* cryolite-type Na3YF6 [P21/c]: r2SCAN net moment 0.00 μB per atom
* Li2BeP4O12 [P-4]: HSE06 net moment 0.00 μB per atom
* Ba4Ac2GeTe5 [P-3m1]: r2SCAN+rVV10 net moment 0.00 μB per atom
* Sm2MgPtO6 [P2_1/c]: PBE (remark: 4f moments left out) net moment 0.00 μB per atom
* Li3BaCd [Cm]: r2SCAN net moment 0.06 μB per atom
* Sc2Ti3B4N3 [P-3m1]: PBE net moment 0.00 μB per atom
* V6Ge2Si [P-62m]: r2SCAN net moment 0.24 μB per atom
* MnPd2F6 [R3]: r2SCAN+U net moment 0.56 μB per atom
* ScZrF6 [R-3m]: r2SCAN net moment 0.00 μB per atom
* K2SrP6 [P6/mmm]: LAK net moment 0.00 μB per atom
* NaHF2 [I4/mcm]: HSE06 net moment 0.00 μB per atom
* Zn2TcO4 [Imma]: r2SCANh net moment 0.00 μB per atom